Calculated properties

Compound	Symmetry	Case	Functional	Result	measured
ReCl2Br2	#71	S_Cl, 1 in every 12 substituted	r2SCAN+D3(BJ)	lattice constant a 6.682 Å; b-axis lattice constant 7.998 Å; c-axis lattice parameter 9.289 Å; mean distance between the dopant and the closest atom 2.118 Å; change in average atomic volume -0.321 %	-
Ga2Al4As5Sb	#146	Be_Al (next to 4 As), 1 in every 16 substituted	r2SCAN meta-GGA	lattice constant a 7.001 Å; c-axis lattice parameter 20.00 Å; mean dopant–neighbour distance over the 4 closest atoms 2.338 Å; change in average atomic volume -1.097 %	-
Fe2CoNi4	#160	Al_Ni (site 3 of 4), 25% Al doping	DFT (PBEsol)	lattice constant a 2.534 Å; c-axis lattice parameter 41.88 Å; mean dopant–neighbour distance over the 12 closest atoms 2.501 Å; change in average atomic volume 4.775 %	-
enargite-type Cu3PSe4	-	Pt_Cu (site 2 of 2), 1 in every 12 substituted	r2SCAN meta-GGA	lattice constant a 7.646 Å; b-axis lattice constant 6.723 Å; c-axis lattice parameter 6.382 Å; change in average atomic volume 0.508 %	-
RhPtNiGa	#216	-	DFT (PBEsol)	lattice constant a 5.948 Å; density 13.46 g/cm3; average nearest-neighbor distance ⟨dNN⟩ 2.575 Å; smallest interatomic separation 2.575 Å	-
CdZn3Sn2O8	R-3m	-	r2SCAN meta-GGA	lattice constant a 6.215 Å; c-axis lattice parameter 15.21 Å	-
Mg2Sc3Pt3	#193	-	r2SCAN meta-GGA	lattice constant a 7.997 Å; c-axis lattice parameter 5.473 Å	-
GeS2	#122	Be_Ge, 1 in every 10 substituted	r2SCAN meta-GGA	lattice constant a 5.531 Å; c-axis lattice parameter 9.312 Å; mean dopant–neighbour distance over the 4 closest atoms 2.077 Å; change in average atomic volume -1.530 %	-
La2ScPdO6	C2/m	-	r2SCAN meta-GGA	lattice constant a 10.05 Å; b-axis lattice constant 5.575 Å; c-axis lattice parameter 5.655 Å	-
hexagonal GaTe	-	In_Te, 1 in every 16 substituted	r2SCAN+D3(BJ)	lattice constant a 4.091 Å; c-axis lattice parameter 16.78 Å; mean dopant–neighbour distance over the 3 closest atoms 2.595 Å; change in average atomic volume -0.243 %	-
P2Se	P21/m	-	r2SCAN+D3(BJ)	lattice constant a 5.252 Å; b-axis lattice constant 3.384 Å; c-axis lattice parameter 7.441 Å	-
K4HClBr2	P2/m	Se substituting for Cl, 1 in 4	HSE06 hybrid DFT	lattice constant a 7.905 Å; b-axis lattice constant 4.565 Å; c-axis lattice parameter 7.805 Å; mean dopant–neighbour distance over the 6 closest atoms 3.274 Å; change in average atomic volume 1.551 %	-
BaAl4SeS6	#1	distant dopant pair	HSE06 hybrid DFT	lattice constant a 5.951 Å; b-axis lattice constant 6.306 Å; c-axis lattice parameter 15.12 Å; closest separation of the Se atom pair 5.071 Å	-
ZrTi2N4	#63	-	r2SCAN meta-GGA	lattice constant a 2.980 Å; b-axis lattice constant 9.777 Å; c-axis lattice parameter 9.972 Å	-
Ga2B4As3Sb3	#156	Be_B (site 3 of 4), 1 in every 12 substituted	r2SCAN meta-GGA	lattice constant a 3.775 Å; c-axis lattice parameter 18.59 Å; mean dopant–neighbour distance over the 4 closest atoms 2.357 Å; change in average atomic volume 1.055 %	-
LaZnC	#12	Ga_Zn, 1 in every 8 substituted	r2SCAN meta-GGA	lattice constant a 7.738 Å; b-axis lattice constant 4.018 Å; c-axis lattice parameter 8.119 Å; mean dopant–neighbour distance over the 3 closest atoms 2.446 Å; change in average atomic volume 0.105 %	-
MgB4	#62	F_B (4-fold site), 1 in every 32 substituted	r2SCAN meta-GGA	lattice constant a 5.635 Å; b-axis lattice constant 4.391 Å; c-axis lattice parameter 7.343 Å; mean dopant–neighbour distance over the 4 closest atoms 2.040 Å; change in average atomic volume 2.252 %	-
D024 TiPt3	#194	-	r2SCAN meta-GGA	lattice constant a 5.550 Å; c-axis lattice parameter 9.042 Å	a = 5.52, c = 9.029 Å (D0_24, Ni3Ti type)